Simulation summary

- methylated amorphous SiO2 with 2.8 × 10¹⁴ Si-CH3/cm² and 1.4 × 10¹⁴ OH/cm² (SiOCH model), reaction O-H* + hexyne → O-(hexyne·H)* (hexyne = 3-hexyne), at a gas pressure of 10 Pa, in a 1.45 nm² simulation cell: transition-state theory on rev-vdW-DF2//r²SCAN+rVV10 (remark: this method missed its lab check on sticking probabilities; one patch of a glass that a learned potential made; the slab may have a lower form) activation energy for reaction out of the adsorbed state from the Arrhenius equation at 250 °C 1.78 eV, log10 of the rate constant from the adsorbed state in s⁻¹ at 250 °C -5.6, log10 kr (reverse reaction, kr in s⁻¹) at 250 °C -11.2, log10 of the reaction probability at 250 °C -16.3